First-principles data

When ScRhIrSn (space group I-4m2) is calculated with r2SCAN meta-GGA, the ħω_p (intraband, unscreened) is 5.06 eV, the minimum principal-axis bare plasma energy ħω_p,min is 2.38 eV, the ħω of the lowest plasmon is 14.06 eV, the solar absorptance at zero transmittance is 45 %, the visible light transmission (VLT) through a 10 nm film is 25 % and the hyperbolic bandwidth is 0.88 eV.